DFT results

amorphous Hf71Al29 oxynitride with 30% N was studied in r2SCAN+rVV10 (remark: a learned potential made the glass), where its mass density equals 8.45 g/cm^3.
Within r2SCAN+rVV10, Hf-Ba-O glass (cation ratio Hf:Ba = 90:10) (remark: a learned potential made the glass) is found to have an electronic dielectric constant of 4.15 and a static dielectric constant (electronic + ionic) of 18.9.
Within r2SCAN+rVV10, amorphous Si55H45 at 2.042 g/cm³ (remark: a learned potential made the glass) is found to have an elastic modulus of 71.884 GPa, a mean coordination number of 4.008, a mean nearest-neighbour bond distance of 2.316 angstrom, a formation energy E_f of 0.200 eV/atom and a hydrostatic stress (compression positive) of 5.511 GPa.
amorphous GeO2 was studied in r2SCAN+rVV10 (remark: a learned potential made the glass; this method failed its lab check; its conductivities tend to be low), where its diffuson thermal conductivity (Allen-Feldman) at 300 K equals 0.565 W/m·K and its thermal diffusivity (300 K) equals 0.305 mm²/s.